{"formula": "bare NiSi(010), in the setting Pnma, whose b is the shortest axis versus amorphous SiO2 with 4.1 OH per nm²", "case": "initial uptake of MoCl5 after the inhibitor aniline (100 Pa; a layer with a one-molecule gap in each cell wherever it stays), precursor partial pressure 10 Pa", "xc": "transition-state theory on rev-vdW-DF2//r2SCAN+rVV10 (no better than guessing on published processes)", "remark": "this method missed its lab check on sticking probabilities; first steps on ideal surfaces, not a film's selectivity; one patch of a glass that a learned potential made; the slab has a lower form; this approach missed its lab check on selectivity; uptake on NiSi(010) is rough; uptake on SiO2 may be too low", "orders of magnitude in uptake-rate ratio, NiSi(010) over SiO₂, at 250 °C": 2.0, "orders of magnitude in uptake-rate ratio, NiSi(010) over SiO₂, at 400 °C": 2.5, "orders of magnitude in uptake-rate ratio, NiSi(010) over SiO₂, at 550 °C": 2.8}